Simulation summary

## Pd₅Se₈ [I4̄m2], neutral missing selenium atom (v_Se) (3-fold site), palladium-rich, 26 atoms/cell
MACE-MPA-0 (machine-learned potential) results
formation energy: 0.3 eV

## Hf₂ZrAlN [Cmc2₁]
DFT-HSE06 results
density of states within about 0.4 eV of the Fermi level: 0.381 states/eV per atom
energy of mixing from Hf3AlN and Zr3AlN in the Cmcm structure: -2.004 meV/atom

## InAl₅N₅As [P3m1], neutral missing nitrogen atom (v_N) (site 2 of 5), 36-site supercell
DFT-HSE06 results
density of states within about 0.4 eV of the Fermi level: 0.156 states/eV per atom

## Ag2SnS2Te [Cmc21], (100) surface, 12.3 Å film
DFT-r2SCAN results
electron affinity: 4.1 eV

## Au₃In₃Sb(0001) surface [R3̄], film 11.2 angstroms in thickness
DFT-r2SCAN results
surface energy: 0.5 J/m²

## Ti3Pt2NiGe3 [Imm2], In substituting for Ge (next to 2 Ni, 2 Pt and 6 Ti), 1 in 12
MACE-MPA-0 (machine-learned potential) results
substitution energy: 0.9 eV

## Ni₂Si₃ [P6₃/mmc], neutral missing silicon atom (v_Si) (6-fold site), silicon-rich, 40 atoms/cell
rMS-RPBEl results
remark: doubtful: it includes the strain energy of another functional's geometry
formation energy: 2.7 eV

## ZnSnSb₂ (zinc tin antimonide) [I4̄2d], niobium replacing tin (Nb_Sn), 1-in-8 replacement
DFT-r2SCAN results
remark: doubtful
substitution energy: 1.5 eV

## Ti₂NbGe₂ [P4/mbm]
DFT-PBEsol results
density of states within about 0.4 eV of the Fermi level: 0.536 states/eV per atom

## Mg2ZnCdS4 [Cm]
DFT-HSE06 results
electron effective mass: 0.23 electron masses

## BaPd₂InAl(100) surface [P4/nmm], film 9.1 angstroms in thickness
DFT-PBEsol results
density of states within about 0.2 eV of the Fermi level: 0.622 states/eV per atom

## CaIn₂Ge₂ [P3̄m1], lanthanum replacing calcium (La_Ca), 1-in-6 replacement
r²SCAN+SOC results
density of states within about 0.4 eV of the Fermi level: 0.196 states/eV per atom

## SnGe3Si10 [Cm]
HISS results
calculated widest gap near the Fermi level: 1.002 eV
calculated gap between filled and empty levels: 1.002 eV

## Mn3Ga2Al [Cmmm], (100) surface, 3.8 Å film
PBEsol+DMFT results
largest lasting moment of a d shell in the paramagnet: 3.601 μB
largest instantaneous moment of a d shell: 3.720 μB

## LaTiPt₂Zn(100) surface [I4̄m2], film 6.0 angstroms in thickness
DFT-PBEsol results
density of states within about 0.2 eV of the Fermi level: 0.879 states/eV per atom

## Ag₄Co₃IrTe₈ [R3̄m]
DFT-r2SCAN results
volume: 26 Å³ per atom